| crystal | space group | case | functional | remark | result |
|---|---|---|---|---|---|
| Hf4Ir3Zn | No. 139 | neutral boron interstitial, 32 atoms per supercell | BLYP | - | density of states within about 0.4 eV of the Fermi level 0.573 states/eV per atom |
| ZrVB4 | No. 191 | hafnium atom occupying a zirconium lattice site, 1 out of 4 | optB86b-vdW | - | density of states within about 0.4 eV of the Fermi level 0.347 states/eV per atom |
| Nb2IrCo3 | P63/mmc | - | PBEsol | - | density of states within about 0.4 eV of the Fermi level 1.298 states/eV per atom; shear modulus (Hill average) 100.4 GPa; Young's modulus (Hill average) 268.4 GPa; elastic constant C11 453.3 GPa; elastic constant C12 196.8 GPa; elastic constant C13 185.8 GPa |
| MnNi14As | No. 123 | neutral nickel monovacancy (site 3 of 5), 32 atoms per supercell | r2SCAN+rVV10 | - | density of states within about 0.4 eV of the Fermi level 0.970 states/eV per atom; spin polarisation near the Fermi level -63.50 %; net spin moment of the cell 24.55 μB; largest spin moment on one atom 3.646 μB |
| Ti3PtSe6 | R-3 | neutral Ti vacancy (site 2 of 2), 30-atom cell | r2SCAN+SOC | - | density of states within about 0.4 eV of the Fermi level 0.511 states/eV per atom |
| Sc6CuAuAl4 | No. 139 | - | r2SCAN-L | - | density of states within about 0.4 eV of the Fermi level 0.689 states/eV per atom |
| Au4In4Bi3Sb | Cm | neutral Au vacancy (next to 4 Bi, 3 In and 1 Sb), 36-atom cell | HSE06 | - | density of states within about 0.4 eV of the Fermi level 0.372 states/eV per atom |
| ZrIn3 | I4/mmm | - | PBEsol | - | density of states within about 0.4 eV of the Fermi level 0.386 states/eV per atom |
| Y2AuIn8 | No. 123 | neutral carbon interstitial, 33 atoms per supercell | r²SCAN | - | density of states within about 0.4 eV of the Fermi level 0.383 states/eV per atom |
| Ti3Sn | No. 221 | gallium atom occupying a titanium lattice site, 1 out of 24 | r²SCAN | - | density of states within about 0.4 eV of the Fermi level 1.271 states/eV per atom |
| Nb4Al2CN | No. 164 | antimony atom occupying a niobium lattice site (next to 3 C), 25% Sb doping | LDA | - | density of states within about 0.4 eV of the Fermi level 0.502 states/eV per atom |
| Rb3As2 | C2/c | - | r2SCAN+SOC | - | density of states within about 0.4 eV of the Fermi level 0.837 states/eV per atom |
| Ti6Ir7Al16 | No. 225 | - | r²SCAN | - | density of states within about 0.4 eV of the Fermi level 0.529 states/eV per atom |
| Ta2WN3 | P31m | Mo substituting for Ta, 1 in 12 | LDA | doubtful: the cells may differ in a second way, such as a distortion that only some of them made, so their differences needn't come from the stated change | density of states within about 0.4 eV of the Fermi level 0.427 states/eV per atom |
| Ag2GeSiTe4 | Fmm2 | - | HSE06 | - | density of states within about 0.4 eV of the Fermi level 0.024 states/eV per atom; shear modulus (Hill average) 13.83 GPa; Young's modulus (Hill average) 36.69 GPa; Poisson's ratio (Hill average) 0.327 |
| YSb4Te7 | No. 164 | lead atom occupying an antimony lattice site (3-fold site), 1 out of 12 | r2SCAN+D3(BJ) | - | density of states within about 0.4 eV of the Fermi level 0.342 states/eV per atom |